- HfVO4 in P2/c: HSE06 shortest interatomic distance 1.804 Å
- V10Mo in C2/m, monoclinic: r²SCAN shortest interatomic distance 2.492 Å
- Ta2Nb2CrN5 in I4mm, (110) surface, 6.5 Å film: r²SCAN (remark: not the ground state; doubtful: the cell's symmetry or starting geometry may have kept it from a lower structure) shortest interatomic distance 1.951 Å
- CuHgO2 in C2/m, monoclinic: PBEsol shortest interatomic distance 1.913 Å